Calculated properties

At the r2SCAN meta-GGA level, Zr₃Ni₂AlN in Fd-3m, No. 227 shows a bulk elastic modulus of 169 GPa.
At the r²SCAN+U level, Mn₆Ti₅Ge₇O₃₀ in P-1, No. 2 shows a bulk elastic modulus of 132 GPa.